First-principles data

According to HSE06, K on C's site in C (Fd-3m) (remark: this charge state isn't settled) has a nearest-neighbour K–C distance, charge state +2 of 1.97 angstrom and a distance of the K atom from the lattice site, charge +2 of 0.15 angstrom.
At the HSE06 level, the potassium interstitial in 4H-silicon carbide (#186) shows a nearest-neighbour K–C distance, charge state +1 of 2.18 angstrom.